Simulation summary

r2SCAN meta-GGA predicts that an oxygen atom occupying a nitrogen lattice site in CaCo₂Si₂N [I4/mmm, No. 139] (on 1 of 5 sublattice sites) has a density of states N(E) averaged over approximately E_F ± 0.4 eV of 0.452 states/eV per atom. HSE06 hybrid DFT gives the (100) surface of Mg5Se4Te [I-4m2] (6.4 Å film) a γ_surf of 0.5 J m-2. HISS predicts that the (001) surface plane of In₂GaAlSe₆ [C2/c, No. 15] (thickness t = 5.3 Å) has an EA of 3.7 eV. r²SCAN+SOC gives an arsenic atom occupying a sulfur lattice site in Pb₄SnSSe₄ [R3m, No. 160] (on 1 of 4 sublattice sites) (remark: doubtful: it includes the strain energy of another functional's geometry) a substitution energy E_sub of 1.3 eV. PBEsol+D3 gives B substituting for Zn in ilmenite-type ZnSiO3 [R-3] (1 in 8) (remark: doubtful: it includes the strain energy of another functional's geometry) a substitution energy E_sub of 2.7 eV. HSEsol predicts that the (010) surface plane of FePt₃Ga [C2/c, No. 15] (thickness t = 21.7 Å) has a calculated band-gap energy of 0.0 eV. DFT-LDA gives PbZrO₃ (lead zirconate) [P2₁/c, No. 14] (remark: doubtful: it includes the strain energy of another functional's geometry) a heat of formation of -2.8 eV atom⁻¹. r2SCAN meta-GGA predicts that Ir substituting for Pd in MgPdNiO4 [Imma] (1 in 4) (remark: doubtful) has a substitution energy E_sub of -0.8 eV.